According to r²SCAN, TiNb(PO4)3 (R3c) has a distance between the nearest phosphorus and oxygen atoms of 1.51 Å, a distance between the nearest titanium and oxygen atoms of 1.91 Å and a distance between the nearest niobium and oxygen atoms of 1.94 Å.